Calculated properties

r2SCAN ΔSCF on r2SCAN+rVV10 geometries gives a surface Zn atom (bonded to O and F, and to C of the adsorbate; 0.1 Å below the adsorbate-free surface's top heavy atom) beside reacted InMe3 (split into C2H6In (on F and O) and CH3 (on Zn)) on fluorinated w-ZnO(10$\bar{1}$0), 11.9 F nm⁻² (at a coverage of 0.75/nm²) (remark: its lab check passed, but had no case like this; the surface is metastable, as it has a lower form; other products may be lower) a Zn 2p3/2 chemical shift referenced to the substrate's own Zn 2p3/2 line of 0.64 eV, an initial-state Zn 2p3/2 chemical shift referenced to the substrate signal of 0.39 eV and a ΔBE_final(Zn 2p3/2) vs. substrate peak of 0.25 eV.